rhombohedral FOY, Si_O by DD-RSH-CAM (remark: this charge state isn't settled) → Si–Y nearest-neighbour bond length for charge -4 2.56 Å, Si off-site displacement, q = -4 0.66 Å